First-principles data

Within mTASK, the monoclinic Al1 Cu1 Se1 Te1 (0 1 0) surface in Cc, no. 9 (d$_{slab}$ = 16.3 Å) is found to have a conduction band minimum below the vacuum level of 3.07 eV.

orthorhombic Co1 Fe3 Ni8 in Fmmm, no. 69 was studied in MEAM (force field), where its volume per atom equals 11.2 Å³/atom.

A neutral indium self-interstitial in trigonal Ag1 Au1 In3 Pt1 Y3 in P3, no. 143 (27-atom host supercell, chemical potentials taken from the elemental phases) was studied in DFT-HSE06 (remark: doubtful: it includes the strain energy of another functional's geometry), where its formation energy equals 2.47 eV.

the monoclinic Al8 Cu1 Rh2 (0 1 0) surface in C2/m, no. 12 (d$_{slab}$ = 6.8 Å) was studied in AM05, where its electronic density of states near the Fermi level (within about 0.2 eV) equals 0.507 states/eV per atom.

Within TM, the rhombohedral Mo6 Ni7 (10-11) surface in R-3m, no. 166 (d$_{slab}$ = 12.1 Å) (remark: doubtful: it includes the strain energy of another functional's geometry) is found to have a surface energy γ of 3.34 J m⁻².

WRu5Si4 in P4/mmm was studied in DFT-PBEsol, where its electronic density of states near the Fermi level (within about 0.4 eV) equals 0.315 states/eV per atom.

Within DFT-r2SCAN, Sr substituting for Ca in CaSi2 in I41/amd (1 in 18) is found to have an energy of substitution of 0.05 eV.

Within DFT (LDA), cubic As1 Fe1 Mn1 in F-43m, no. 216 is found to have an electronic density of states near the Fermi level (within about 0.2 eV) of 0.933 states/eV per atom, a mean Fermi velocity ⟨v$_F$⟩ of 1.640 10⁵ m/s, a near-E$_F$ spin polarization of 98.15 % and a maximum spin magnetic moment on a single atom of 2.194 μB. As measured, As1 Fe1 Mn1 (P4/nmm) has an ordered moment of 3.6 μB (for Mn, neutron diffraction).

Within r²SCAN+rVV10, tetragonal Be1 N2 O1 Sr3 in P4/mmm, no. 123 is found to have a volume per atom of 17.0 Å³/atom.

Pd substituting for Ni in Sc3NiZn2 in C2/m (1 in 4) was studied in DFT-r2SCAN, where its electronic density of states near the Fermi level (within about 0.4 eV) equals 0.663 states/eV per atom.

the tetragonal Ga4 In1 Ir5 (1 1 0) surface in P4/mmm, no. 123 (d$_{slab}$ = 8.5 Å) was studied in DFT-HSE06, where its calculated band-gap energy equals 0.00 eV.

the hexagonal In1 Pt1 Th1 (10-10) surface in P-62m, no. 189 (d$_{slab}$ = 13.0 Å) was studied in DFT-r2SCAN, where its electron work function equals 3.19 eV.

Within r²SCAN+D3(BJ)+SOC, a neutral Si vacancy (next to 3 Ti and 3 W) in WTi2C2Si in P3m1 (48-atom cell, from the pure elements) (remark: doubtful: it includes the strain energy of another functional's geometry) is found to have a formation energy of 1.71 eV.

Within PET-OMat-S (machine-learned potential), Ga substituting for Ge in AgCuHgGeTe4 in I-4 (1 in 4) is found to have an energy of substitution of -0.66 eV.

rhombohedral lithium hexachloroiridate(IV) (Li2IrCl6) in R-3 was studied in r²SCAN+D3(BJ), where its volume per atom equals 20.3 Å³/atom.

Within DFT-PBEsol, rhombohedral Ru4 V3 Zn1 in R-3m, no. 166 is found to have a calculated band-gap energy of 0.00 eV.